First-principles data

Ba6RhSb2 (P31m)
functional: r2SCAN meta-GGA
density of states within about 0.4 eV of the Fermi energy: 0.788 states/eV per atom

Rh2In9 (P21/c), Co substituting for Rh, 1 in 8
functional: SOGGA
density of states within about 0.4 eV of the Fermi energy: 0.356 states/eV per atom

FeNi7 (I4/mmm), neutral Ni monovacancy (V_Ni) (next to 12 Ni), 32-atom cell
functional: r2SCAN meta-GGA
density of states within about 0.4 eV of the Fermi energy: 0.844 states/eV per atom
net spin magnetic moment per cell: 30.98 μ_B
largest local magnetic moment (spin contribution): 3.106 μ_B

bcc niobium metal, substitutional As dopant (As_Nb), 12.5% As
functional: MS2
density of states within about 0.4 eV of the Fermi energy: 0.665 states/eV per atom

Hf6Ta2Si2GeC (C2)
functional: MS2
density of states within about 0.4 eV of the Fermi energy: 0.403 states/eV per atom

ScPt2Ag (I4/mmm)
functional: HSE06 hybrid DFT
density of states within about 0.4 eV of the Fermi energy: 0.274 states/eV per atom

La2Ir4Sn3Sb (P-4m2)
functional: HSE06 hybrid DFT
density of states within about 0.4 eV of the Fermi energy: 0.348 states/eV per atom

Mo3Ag (Cmmm)
functional: SOGGA
density of states within about 0.4 eV of the Fermi energy: 0.691 states/eV per atom

Pt8Al21 (I41/a), Pt-site Ga (Ga_Pt) (10-fold site), 1 in 16
functional: HSE06 hybrid DFT
density of states within about 0.4 eV of the Fermi energy: 0.174 states/eV per atom

GaB3N2P2 (Cm), neutral B-on-Ga antisite (3-fold site), 32-atom cell
functional: rVV10
density of states within about 0.4 eV of the Fermi energy: 0.124 states/eV per atom

HfMoSb (I4/mmm), Re substituting for Mo, 10% Re
functional: DFT (PBEsol)
density of states within about 0.4 eV of the Fermi energy: 0.424 states/eV per atom

Mg2BiN (R-3m)
functional: r2SCAN meta-GGA
density of states within about 0.4 eV of the Fermi energy: 0.108 states/eV per atom

TiCrIr6 (P-6m2), neutral Cr-on-Ir antisite (Cr_Ir) (site 1 of 2), 24-atom cell
functional: HSE06 hybrid DFT
remark: doubtful: the cells may be in different spin or electronic states, so their differences needn't come from the stated change
density of states within about 0.4 eV of the Fermi energy: 0.538 states/eV per atom
net spin magnetic moment per cell: 7.636 μ_B

Ta4Nb2C3 (P3m1)
functional: DFT-LDA
density of states within about 0.4 eV of the Fermi energy: 0.362 states/eV per atom

Pt2NiZn (P4/mmm)
functional: r2SCAN meta-GGA
density of states within about 0.4 eV of the Fermi energy: 0.864 states/eV per atom

Rh3Zn (I4/mmm), neutral Zn monovacancy (V_Zn), 32-atom cell
functional: DFT (PBEsol)
density of states within about 0.4 eV of the Fermi energy: 0.958 states/eV per atom

SrPt2GaGe (P4/nmm), neutral Ga interstitial (Ga_i), 30-atom cell
functional: MS-B86bl
density of states within about 0.4 eV of the Fermi energy: 0.446 states/eV per atom

ordered In1.5Ga0.5NAs (Amm2)
functional: r2SCAN meta-GGA
density of states within about 0.4 eV of the Fermi energy: 0.127 states/eV per atom

Ti6NbBi (Amm2)
functional: BLYP
density of states within about 0.4 eV of the Fermi energy: 1.267 states/eV per atom

RuRh4 (C2/m)
functional: optB88-vdW
density of states within about 0.4 eV of the Fermi energy: 1.246 states/eV per atom

PtAu3In2 (C2/m), neutral Au monovacancy (V_Au) (12-fold site), 36-atom cell
functional: r2SCAN-L
density of states within about 0.4 eV of the Fermi energy: 0.335 states/eV per atom

USbTe (P4/nmm), neutral Te vacancy, 24-atom cell
functional: HSE06 hybrid DFT
density of states within about 0.4 eV of the Fermi energy: 0.364 states/eV per atom
electron spin polarization in an energy window around E_F: 48.76 %
net spin magnetic moment per cell: 23.48 μ_B
largest local magnetic moment (spin contribution): 2.698 μ_B

HfV3O8 (Pmmm)
functional: r2SCAN+rVV10
density of states within about 0.4 eV of the Fermi energy: 0.283 states/eV per atom
electron spin polarization in an energy window around E_F: 99.74 %
largest local magnetic moment (spin contribution): 0.988 μ_B

Ge2Si5C (Amm2)
functional: MS-B86bl
density of states within about 0.4 eV of the Fermi energy: 0.068 states/eV per atom